Computed values

Q: What does LAK ΔSCF on r2SCAN geometries give for an In atom (with a share of the trapped electrons; neighbours O at 2.15, 2.18, 2.25 and 2.29 Å; nearest metal In at 2.82 Å; 4.57 Å from the defect) at interstitial H (charge -1; as a hydroxyl; nearest metals In at 2.5 Å, In at 2.5 Å, In at 2.6 Å, Zn at 2.9 Å and Ga at 3.1 Å) in InGaZnO4 (amorphous) (remark: not checked against measurements; a learned potential made the glass; metals trap two of the electrons, and in HSE06 such forms are almost never as stable as charge +1; includes a lasting rearrangement of the glass; without the cell's charged background, about 0.2 eV higher per unit of positive charge)?
A: The In 3d core-level binding energy shift relative to the In average in the defect-free film is -0.26 eV.